Simulation summary

near-interface V_N, Si3N4 on the polar faces of Al0.25Ga0.75N (Si3N4/Al0.25Ga0.75N interface #2 (N-polar, (000-1)), 4.0 Å on the amorphous Si3N4 side, bonded to 3 Si) was studied in HSE06 hybrid DFT (remark: one site in one model; this method missed its lab check), where its isotropic Si-29 hyperfine coupling of the atom with the most spin (charge state 0) equals -570.8 MHz.
Within r2SCAN+rVV10, atomic Br adsorbed on amorphous HfO2 with 6.7 OH per nm² (coverage 0.84 per nm²) (remark: the gap nearly closes, so it's sensitive to the cell and method; one small patch, and a learned potential made the glass) is found to have a net Bader charge on the adsorbate of -0.74 e, a vacuum level shift on adsorption of 0.98 eV and a magnitude of the adsorbate's Hirshfeld spin moment of 0.00 μB.
An interstitial C atom (C_i) in B1 magnesium monoxide (neutral defect with 2 unpaired electrons) was studied in DFT (PBEsol), where its on-site force constant of C (softest direction) equals 10.5 eV/Å², its on-site force constant of C (intermediate direction) equals 10.5 eV/Å² and its on-site force constant of C (stiffest direction) equals 58.7 eV/Å².
Within ωB97M-V//r2SCAN+rVV10, SiH3Cl on clean anatase TiO2(101) (coverage 0.86 per nm², reacted: split into SiH3 (on O) and Cl (on Ti), 1 Si-Cl bond opened) (remark: not checked against measurements; other products may be lower) is found to have a reactive adsorption energy from the gas (negative if exothermic) of -1.22 eV.
In substituting for Ge at an extrinsic stacking fault (ESF) on (111) in germanium (No. 227) (q = 0, including its carrier, as in heavily doped material) was studied in HSE06 on r2SCAN geometries (VASP) (remark: not checked against measurements; the cell has little or no gap), where its segregation energy (on the site nearest the fault plane, negative if bound) equals -0.035 eV and its segregation energy (on the lowest site near the fault, negative if bound) equals -0.058 eV.
the gas-phase oxidative addition Cu(hfac) + SiH4 → CuH(SiH3)(hfac) (hfac: hexafluoroacetylacetonate) was studied in r2SCAN-D4//ωB97X-D3(BJ) (remark: the same calculation in ωB97M-V missed its lab check on transition metals' reaction enthalpies; a species has a lower, rearranged form; a species is a high-lying triplet, not what would really form), where its reaction enthalpy at 298 K equals 136.6 kJ/mol.
Within PBE0-D3(BJ)/SMD//B3LYP-D4, H3PO4-promoted Si–N hydrolysis of the silicon nitride model cluster Si(NH2)F2-NHSiH3 in water (3 additional explicit H₂O, etchant at 1 mol L⁻¹, alternative pathway (associative) rather than the lowest found) (remark: this method missed its lab check; ωB97M-V's Si-N barriers are far below those from measured etch rates) is found to have a Gibbs energy barrier at 25 °C (largest rise from the reactants or any minimum reached first) of 46.7 kJ/mol.
Within r2SCAN meta-GGA, an O atom (bonded to 4 In; 3.20 Å from the defect) at an O vacancy holding one H (charge +1; as H on metal; the missing O was bonded to 4 In; nearest metals In at 2.2 Å, In at 2.2 Å, In at 2.3 Å, In at 2.3 Å and In at 3.4 Å) in amorphous oxide with a metal composition of In:Ga:Zn = 10:1:1 (remark: not checked against measurements; a learned potential made the glass; without the cell's charged background, about 0.2 eV higher per unit of positive charge; with the core hole its sign may differ) is found to have an initial-state O 1s binding-energy shift (relative to its element's mean in the defect-free film) of 0.40 eV and an initial-state O 1s binding-energy shift (relative to the same atom without the defect) of 0.12 eV.
Within r2SCAN+rVV10, an adsorbed cobalt cluster of 5 atoms on the clean Ta-terminated θ-TaN(0001) surface (most stable configuration found, no reaction with the surface) (remark: this method missed its lab check; the program warned about an electronic state; the slab's magnetism may be an artefact) is found to have a binding energy per atom against isolated adatoms (positive if bound) of 0.07 eV, an energy to detach one atom as an isolated adatom of 0.34 eV, a binding energy per atom against free atoms (positive if bound) of 4.86 eV and an energy to split into adsorbed clusters of 3 and 2 atoms of 0.56 eV.
H transfer from adsorbed CpH to the Al/Ni-terminated NiAl(110) surface to form adsorbed Cp was studied in optB88-vdW//rev-vdW-DF2 (remark: not checked against measurements), where its reaction energy (each species adsorbed separately) equals -0.22 eV.
Within scalar-relativistic r2SCAN, a free pair of neutral beryllium and rhenium atoms (μ < 0 if Re is δ−, lowest-energy electronic solution found) is found to have a dipole moment (1.6 Å apart) of 0.40 D, a dipole moment (1.8 Å apart) of 0.11 D and a dipole moment (2 Å apart) of 1.62 D.
Within HSE06-D3(BJ)//r2SCAN+rVV10, the etch step *InF2 + HF(g) → *InF2-F + H (on 1 As) (HF splitting its H-F bond; once the site has reacted with 2 HF) on bare (110) facet of In0.5Ga0.5As (1.46 nm² slab cell) (remark: not checked against measurements; the alloy is an ordered stand-in) is found to have a reaction energy (from the separated reactants to the product) of -0.55 eV.